DFT results

Compound, Case, Theory, Remark, Energy difference from the AcBbA BcCaB-stacked bilayer [meV per unit cell], Interlayer distance between facing atomic planes [Å]
bilayer of α-In2Se3 (fourfold side down) on α-In2Se3 (fourfold side up) in AcBbA AbBcA stacking, "sites lettered from the bottom, anions in capitals", r2SCAN+rVV10, "not checked against measurements; a layer's own planes slip at some shifts, so it may keep its form only by symmetry", 90.70, 3.911